crystal & symmetry & system & theory & remark & result & experiment \\
\hline
(100) Ge₂Li₇ surface & Cmmm & terminated by 2 Li over Li₃Ge & r2SCAN meta-GGA & - & Li surface-atom displacement along the outward normal, referenced to the slab center 0.05 Å & - \\
spinel CdSc₂Se₄ & - & selenium on the cadmium site & r2SCAN+rVV10 with HSE06 band edges & further charges may be stable & ZPL energy for electron capture by the +1 charge state 1.14 eV; relaxation energy for electron capture in charge state +1 0.41 eV; average vibrational quantum for electron capture by a centre of charge +1 21 meV; Huang–Rhys factor (lower bound) for electron capture in the +1 charge state 19.2; classical electron capture barrier ΔE_b (initial charge +1) 0.32 eV; PL peak position for radiative electron capture by the +1 charge state 0.73 eV & - \\
chalcopyrite CuAlSe2 & I-42d & Se vacancy & HSE06 hybrid DFT & - & ε(0/+2) − E_v 0.52 eV; E_c − ε(0/+2) 1.76 eV; ε(−1/0) − E_v 1.55 eV; E_c − ε(−1/0) 0.73 eV; ε(−2/−1) − E_v 2.13 eV; E_c − ε(−2/−1) 0.15 eV & - \\
Ba₃F₁₀Hf & Cmcm & hafnium on the barium site, crystallographic site 4c, frac. coords. [0, 0.11, 0.25] & HSE06 hybrid DFT & - & ε(0/+2) − E_v 7.38 eV; E_c − ε(0/+2) 1.58 eV; ε(−1/0) − E_v 8.25 eV; E_c − ε(−1/0) 0.71 eV; ε(−2/−1) − E_v 8.73 eV; E_c − ε(−2/−1) 0.22 eV & - \\
(110) alpha-manganese molybdate surface & C2/m & terminated by O over O and Mn₂O₄ & r2SCAN+U & - & average surface stress (f_xx + f_yy)/2 (positive in tension) 1.4 N/m & - \\
sinoite (disilicon dinitride oxide) & - & complex of a hydrogen interstitial defect and a carbon-for-nitrogen substitution & HSE06 hybrid DFT & C_N–H_i(-2) is lower with its parts further apart & ε(−2/0) − E_v 5.53 eV; E_c − ε(−2/0) 1.08 eV & - \\
MgPt5As & P4/mmm & (100) surface, ending in half a plane of MgPt2 over Pt3As & r2SCAN meta-GGA & - & surface formation energy 1.94 J/m² & - \\
alpha-titanium nitride iodide & Pmmn & nitrogen on the iodine site, in equilibrium with the host's decomposition products & r2SCAN+rVV10 with HSE06 band edges & further charges may be stable & defect formation energy E^f for a mid-gap Fermi level 2.44 eV & - \\
(010) LaSb₆Y₅ surface & C2/m & terminated by Y₂Sb₂ over Y₂Sb₂ & r2SCAN+rVV10 & - & work function Φ 3.86 eV & - \\
AlN (aluminum nitride) & - & complex of a magnesium-for-aluminum substitution and a germanium-for-aluminum substitution & PBE0 & - & ε(0/+1) − E_v 0.58 eV; ε(−2/0) − E_v 5.58 eV & - \\
(010) double perovskite IrLa₂NaO₆ surface & - & terminated by O over O and La & r2SCAN meta-GGA & - & surface formation energy 1.20 J/m² & - \\
(0001) Al₇Au₃Dy surface & R3̄c & terminated by a half layer of Dy over 3 Al & r2SCAN meta-GGA & - & surface formation energy 1.64 J/m² & - \\
MnNb₃Se₆ & P6₃22 & one manganese and one niobium atom with their lattice sites swapped, charge: 0 & r2SCAN meta-GGA & - & total energy change on exchanging the positions of two nearby atoms 1.87 eV & - \\
BiCuPdS3 & P212121 & (100) surface, ending in Bi over half a plane of S, Bi, Cu, 2 Pd, Cu and 6 S & r2SCAN meta-GGA & - & Bi surface-atom displacement along the outward normal, referenced to the slab center -0.23 Å & - \\
(011̄2) Ca₂MnPt₃ surface & R3̄m & terminated by a half layer of Ca over 2 Pt & r2SCAN meta-GGA & - & work function Φ 3.22 eV & - \\
ZnB₂O₄ (zinc metaborate) & C2/c & (110) surface, terminated by O over B, from the bulk band edges & r2SCAN meta-GGA & - & conduction band minimum below the vacuum level 2.59 eV & - \\
Bi2Mg4O9 & P-3c1 & Bi and Mg on each other's sites, charge: 0 & r2SCAN meta-GGA & - & total energy change on exchanging the positions of two nearby atoms 2.20 eV & - \\
SiO2 & I-42d & (110) surface, ending in O over Si, from the bulk band edges & HSE06 hybrid DFT & - & IP 11.15 eV & SiO2 (amorphous): ionisation energy = 9.4 eV \\
Ba8CuIn2 & C2/m & (201) surface, ending in Ba over Ba and Ba & r2SCAN meta-GGA & - & surface formation energy 0.36 J/m² & - \\
Ba2Ga6O11 & Pnnm & Ba vacancy, site 4g at 0.03 0.15 0 & r2SCAN with HSE06 band edges & further charges may be stable & ZPL energy for electron capture by the -1 charge state 3.23 eV; relaxation energy for electron capture in charge state -1 1.15 eV; average vibrational quantum for electron capture by a centre of charge -1 57 meV; Huang–Rhys factor (lower bound) for electron capture in the -1 charge state 20.3; classical electron capture barrier ΔE_b (initial charge -1) 0.93 eV; PL peak position for radiative electron capture by the -1 charge state 2.08 eV & - \\
DySe₂Tl & R3̄m & interstitial selenium & r2SCAN+rVV10 with HSE06 band edges & further charges may be stable & number of unpaired spins in charge state 0 0.00; number of unpaired spins in charge state -1 1; number of unpaired spins in charge state -2 0.00 & - \\
Cu₂RbS₄V & Ama2 & fluorine-for-sulfur substitution, Wyckoff position 4b at (0.25, 0.3, 0.51) & r2SCAN with HSE06 band edges & further charges may be stable & ZPL energy for electron capture by the +1 charge state 1.18 eV; relaxation energy for electron capture in charge state +1 0.27 eV; average vibrational quantum for electron capture by a centre of charge +1 42 meV; Huang–Rhys factor (lower bound) for electron capture in the +1 charge state 6.4; classical electron capture barrier ΔE_b (initial charge +1) 0.75 eV; PL peak position for radiative electron capture by the +1 charge state 0.90 eV & - \\
La₅Li₅N₁₂Si₄ & P4̄b2 & nitrogen-site vacancy, on the 8i (0.03, 0.33, 0.81) site & r2SCAN with HSE06 band edges & - & free-to-bound emission linewidth at room temperature (electron capture in charge state +2) 0.57 eV & - \\
alpha-alumina & R3̄c & complex of a magnesium-for-aluminum substitution and a chlorine-for-oxygen substitution & HSE06 hybrid DFT & - & ε(0/+2) − E_v 0.60 eV; E_c − ε(0/+2) 7.51 eV & - \\